Calculations on hexagonal rhenium diboride with r2SCAN (remark: not checked against measurements) yield a squared Drude plasma frequency (ħω_p)² along a of 21.0 eV² and a squared Drude plasma frequency (ħω_p)² along c of 72.9 eV².